Simulation summary

Calculations on a (11-20)-oriented film of Sr2LaTe3 (about 9 Å thick ({110} on the underlying cubic axes), with Ca for the outermost Sr) with HISS+SOC (remark: doubtful: this k-mesh is coarse for a metal) yield an E_vac − E_F of 2.92 eV. Calculations on the (100) surface of Fe5Co3 (I4/mmm) (9.9 Å film) with DFT-r2SCAN yield an E_vac − E_F of 4.88 eV. With DFT (LDA), we obtain for the (001) Zr2IrP surface (#11) (7.1 Å film) an E_vac − E_F of 2.36 eV. Calculations on the (001) Hf2RuAu6 surface (#12) (18.5 Å film) with DFT (LDA) yield an E_vac − E_F of 4.59 eV. Calculations on the (11-20) Sc2Au4ZnGa surface (#166) (6.9 Å film) with DFT-HSE06 yield an E_vac − E_F of 4.13 eV. Calculations on the (100) surface of YPt2Si (Pnma) (3.6 Å film) with DFT-r2SCAN yield an E_vac − E_F of 4.11 eV. With HSE03, we obtain for a (111)-oriented film of EuPd3 (about 7 Å thick, with Y for the outermost Eu) an E_vac − E_F of 4.06 eV. Calculations on the (11-20) Ti4CrAlN2 surface (#187) (7.3 Å film) with DFT-r2SCAN (remark: doubtful) yield an E_vac − E_F of 3.27 eV. With DFT-PBEsol, we obtain for the (110) TiRu5Si4 surface (#123) (6.2 Å film) an E_vac − E_F of 4.87 eV. Calculations on the (110) SrCaAuAl surface (#38) (9.4 Å film) with DFT-r2SCAN yield an E_vac − E_F of 3.01 eV. Calculations on the (001) Ni2GaP surface (#14) (7.8 Å film) with DFT (LDA) yield an E_vac − E_F of 4.79 eV. Calculations on the (10-10) V3Mo2Cr4 surface (#164) (14.4 Å film) with DFT-PBEsol yield an E_vac − E_F of 4.07 eV. With SCAN+rVV10, we obtain for the (110) Li2CaGe surface (#225) (11.6 Å film) an E_vac − E_F of 3.00 eV. With WC, we obtain for the (110) MgTiIrAl surface (#216) (4.4 Å film) an E_vac − E_F of 4.12 eV. With DFT (LDA), we obtain for the (11-20) SrIrCuZn surface (#160) (10.7 Å film) an E_vac − E_F of 3.77 eV. Calculations on a (110)-oriented film of MnBiO4 (about 8 Å thick (on the ordered crystal's own axes), with S for the outermost O) with HSE03 (remark: doubtful: this k-mesh is coarse for a metal) yield an E_vac − E_F of 6.20 eV. Calculations on a free-standing 2D crystal of GeSeTe (#12) (2 layers) with r2SCAN+D3(BJ) yield an E_vac − E_F of 4.71 eV. With DFT-PBEsol, we obtain for the (101) Y3Ni2Zn surface (#123) (6.5 Å film) an E_vac − E_F of 3.50 eV. With WC, we obtain for the (001) RhSn4 surface (#142) (5.8 Å film) an E_vac − E_F of 4.07 eV. With DFT-r2SCAN, we obtain for the (11-20) WC-type HfS surface (11.7 Å film) an E_vac − E_F of 3.58 eV. Calculations on an Al_Mg[0] center in a sheet of Mg2Al2S2Se3 (36-atom cell) with GAM (remark: doubtful) yield an E_vac − E_F of 2.98 eV. Calculations on the (0001) V3Se4 surface (#176) (5.0 Å film) with DFT-PBEsol yield an E_vac − E_F of 4.74 eV. With DFT-r2SCAN, we obtain for a free-standing 2D crystal of TaMoS2Te2 (#6) (3 layers) (remark: doubtful) an E_vac − E_F of 4.93 eV. With r2SCAN+D3(BJ), we obtain for the (010) Pd5Zn6 surface (#12) (12.8 Å film) an E_vac − E_F of 4.53 eV. Calculations on an As_S center (next to 1 Sn and 2 Ti) in a sheet of Hf2Ti2SnS10 (1 in 30) with DFT-r2SCAN (remark: doubtful) yield an E_vac − E_F of 6.33 eV. Calculations on a (001) film of VMo (about 12 Å thick ({100} on the underlying cubic axes), with Re for the outermost Mo) with DFT-r2SCAN yield an E_vac − E_F of 4.18 eV. With DFT-HSE06, we obtain for a V_Sn[0] center (site 2 of 2) in a sheet of HfNbSn2S8 (36-atom cell) (remark: doubtful) an E_vac − E_F of 6.82 eV. With DFT-r2SCAN, we obtain for the (100) BaLaSi2 surface (#63) (6.8 Å film) an E_vac − E_F of 3.06 eV. With DFT (LDA), we obtain for the (11-20) SrCuGe surface (#194) (6.2 Å film) an E_vac − E_F of 3.01 eV. With DFT-r2SCAN, we obtain for a (101)-oriented film of TaCu5 (about 10 Å thick ({301} on the underlying tetragonal axes)) an E_vac − E_F of 4.50 eV. With BEEF-vdW, we obtain for a (110)-oriented film of AuAg4 (about 9 Å thick ({210} on the underlying cubic axes), with Pd for the outermost Ag) an E_vac − E_F of 4.78 eV. Calculations on a (100)-oriented film of SrZn2As2 (about 8 Å thick (on the ordered crystal's own axes), with Bi for the outermost As) with DFT-PBEsol yield an E_vac − E_F of 3.67 eV.